Calculated properties

| formula | symmetry | system | theory | remark | result |
|---|---|---|---|---|---|
| BaPdP | I41md | (100) surface, 8.7 Å film | TM | - | density of states within about 0.2 eV of the Fermi level 0.720 states/eV per atom |
| Ga3Al3P4As2 | Cm | neutral aluminum-site vacancy (next to 3 As and 1 P), simulation box of 36 atoms | r2SCAN | - | mean outward shift of the defect site's first shell of neighbours -0.170 Å; largest shift of a host atom 0.258 Å |
| YInSnBr6 | P312 | - | r2SCAN | - | volume 37.7 Å³/atom |
| BaSn3(0001) surface | P63/mmc | 8.1 Å thick film | PBEsol | doubtful | density of states within about 0.2 eV of the Fermi level 0.670 states/eV per atom |
| YAgSSe(001) surface | P21 | 13.0 Å thick film | PBEsol | - | surface energy 0.60 J/m2 |
| Mg3Pd2Ag3 | P-62m | neutral silver-site vacancy, pure-element reservoirs, 24-atom supercell | MS-B86bl | doubtful: it includes the strain energy of another functional's geometry | formation energy 1.02 eV |
| MnNiS4 | C2/m | 2D sheet, 1 layer thick | rVV10 | - | density of states within about 0.2 eV of the Fermi level 0.287 states/eV per atom; largest spin moment on one atom 2.724 μB |
| NiPt5Al2 | I4/mmm | - | HSE06 | - | volume 14.2 Å³/atom |